{"compound": "a 5-atom Ti cluster on bare monoclinic HfO2(-111)", "system": "lowest form found, unreacted with the surface", "method": "rev-vdW-DF2", "remark": "the same calculation in r2SCAN+rVV10 missed its lab check", "E_form per atom (vs. bulk metal) [eV]": 1.25, "E_b/n relative to isolated gas-phase atoms (positive = bound) [eV]": 4.13}
{"compound": "Pd_2/(2×1)-O/W(110) (θ_O = 0.5 ML, O at 3-fold hollow sites)", "system": "lowest form found, unreacted with the surface", "method": "r2SCAN+rVV10", "remark": "this method missed its lab check; this method wrongly makes the bulk metal magnetic", "E_form per atom (vs. bulk metal) [eV]": 0.15}